Simulation summary

Q: What does HSE06@PBE give for rhombohedral HfSiC2 (R3m, #160) (sheared by +3.38% between the [11-20] and [1-100] axes) (remark: doubtful: the k-points may have missed a band edge, or a crossing of bands)?
A: The calculated band-gap energy is 1.94 eV.

Task: estimate the r2SCAN result for tetragonal ordered Ga2P0.5Sb0.5Bi (I-42m, #121) (P = 2 GPa).
Answer: calculated band-gap energy 0.00 eV